Computed values

Within transition-state theory on HSE06-D3(BJ)//r²SCAN+rVV10, the reaction O-H* + CoCp(CO)2 → O-Co(CO)2* + CpH (CoCp(CO)2 = dicarbonyl(cyclopentadienyl)cobalt) on a-SiO₂ (4.1 OH/nm²) (at a gas pressure of 10 Pa, in a 1.45 nm² simulation cell) (remark: r2SCAN+rVV10 missed its lab check on sticking probabilities; a lower path may exist; one patch of a glass that a learned potential made; other bonds change too; the slab has a lower form) is found to have a log10(net TOF / s⁻¹) at 150 °C, without competing reactions of -12.9, a log10(net TOF / s⁻¹) at 250 °C, without competing reactions of -10.5, a log10(net TOF / s⁻¹) at 350 °C, without competing reactions of -8.9 and a log10(net TOF / s⁻¹) at 450 °C, without competing reactions of -7.7.